Simulation summary

[ωB97M-V//ωB97X-D3(BJ)] gaseous ZnCl2(OMe2), name: dichloro(dimethyl ether)zinc: Zn 4s character of the excess-electron orbital in the fragmented anion = 57 %, Cl 3p character of the excess-electron orbital in the fragmented anion = 23 %, fraction of the fragmented anion's excess-electron orbital lying outside the occupied free-atom shells = 17 %, RMS orbital radius r_rms of the additional electron in the fragmented negative ion = 2.1 Å